Simulation summary

* Mn2Fe2CoPd2Ni (Fmmm, orthorhombic): MACE-MPA-0 (machine-learned potential) (remark: doubtful: the cell and its end members may not have kept one structure) enthalpy of mixing ΔH_mix from the I4/mmm end members Fe4CoPd2Ni and Mn4CoPd2Ni 22.92 meV atom⁻¹